{"compound": "the reaction Ir(MeCp)(cod)* → Ir(MeCp)* + cod* on Ir(111) precovered with 7.4 O per nm²", "system": "1.61 nm² cell, cod: 1,5-cyclooctadiene", "method": "r2SCAN+rVV10//rev-vdW-DF2", "remark": "the same calculation in rev-vdW-DF2 missed its lab check on clean surfaces' barriers; DFT didn't follow the whole path; it binds differently on the clean surface; the clean surface's value is doubtful", "energy of the transition state less that on the clean surface, both relative to the gas [eV]": 0.36}
{"compound": "the reaction Ru(acac)3* → Ru(acac)2* + acac* on Ru(10-15) precovered with 5.9 O per nm²", "system": "1.69 nm² cell, acac: acetylacetonate", "method": "r2SCAN+rVV10//rev-vdW-DF2", "remark": "the same calculation in rev-vdW-DF2 missed its lab check on clean surfaces' barriers; the layer rearranges into a higher form than its reference, and a lower one may exist; the search may have missed a lower arrangement of the layer; the clean surface was searched harder than the layer", "energy of the transition state less that on the clean surface, both relative to the gas [eV]": 2.57}
{"compound": "reaction Rh(cod)(Cp)* → Rh(Cp)* + cod* on Rh(211) precovered with 1.1 (Cp) per nm²", "system": "1.78 nm² cell, cod: 1,5-cyclooctadiene", "method": "optB88-vdW//rev-vdW-DF2", "remark": "the same calculation in rev-vdW-DF2 missed its lab check on clean surfaces' barriers; DFT didn't follow the whole path; the clean surface's value is doubtful", "energy of the transition state less that on the clean surface, both relative to the gas [eV]": 0.60}
{"compound": "step Mo(CO)₆* + O* → Mo(CO)₅* + CO₂* on Mo(321) with a preadsorbed O coverage of 10.8 nm⁻²", "system": "supercell area of 1.67 nm²", "method": "optB88-vdW//rev-vdW-DF2", "remark": "the same calculation in rev-vdW-DF2 missed its lab check on clean surfaces' barriers; the barrier may be too high, as the path starts above the reactants' lowest state; it binds differently on the clean surface; the clean surface's cell may differ in width", "energy of the transition state less that on the clean surface, both relative to the gas [eV]": 6.65}
{"compound": "the reaction Co(CH2CHCH2)(CO)3* + H* → Co(CO)3* + CH3CHCH2* on Si-terminated CoSi2(111) precovered with 8.1 H per nm²", "system": "1.49 nm² cell", "method": "optB88-vdW//rev-vdW-DF2", "remark": "the same calculation in rev-vdW-DF2 missed its lab check on clean surfaces' barriers; the layer has a lower arrangement that the search missed; the barrier may be far too high, as the path may not begin at the reactant's lowest pose; the clean surface's value is doubtful; only an estimate, as no saddle converged; it binds differently on the clean surface; the clean surface's cell may differ in width", "energy of the transition state less that on the clean surface, both relative to the gas [eV]": 0.11}
{"compound": "reaction Si3H8* → SiH3SiH2SiH2* + H* on Si-terminated tetragonal MoSi2(112) precovered with 3.6 (Cp) per nm²", "system": "supercell area of 1.65 nm²", "method": "r2SCAN+rVV10//rev-vdW-DF2", "remark": "the same calculation in rev-vdW-DF2 missed its lab check on clean surfaces' barriers; the layer rearranges into a higher form than its reference, and a lower one may exist; the search may have missed a lower arrangement of the layer; the clean surface's cell may differ in width; it binds differently on the clean surface", "energy of the transition state less that on the clean surface, both relative to the gas [eV]": 0.88}